| crystal | space group | case | theory | remark | result |
|---|---|---|---|---|---|
| cubic ThOs4Sb12 | Im-3 | - | HSE | - | theoretical band gap 0.8 eV |
| K4Tl4Al6Si6O24ClF | P23 | - | HSE | - | theoretical band gap 5.7 eV |
| orthorhombic Hf3Pd | Cmcm | - | r²SCAN | - | bulk modulus 127 GPa |
| Hf3Si | I-4 | - | r²SCAN | - | shear modulus 72 GPa; Young's modulus 183 GPa |
| rhombohedral CuAlSiO4 | R-3 | - | r²SCAN+U | - | volume 12 Å³/atom |
| Ge3SiS8 | P21/m | - | r²SCAN | relaxed again to a c axis 7% longer than its try's | electronic permittivity 5.00 |
| monoclinic Li2CrO3 | C2/m | - | derived from harmonic phonons (r²SCAN+U, with PBEsol+U's Born charges) | - | harmonic heat capacity per volume at 298 K by r2SCAN+U 3.64 MJ/(m³·K) |
| trigonal Rb2BaPb2UO9 | P-3c1 | temperature: 900, bands: hse06, carriers: electrons, doping: 19 | perturbation theory (r²SCAN) | - | electronic permittivity, as AMSET was given it 5.8 |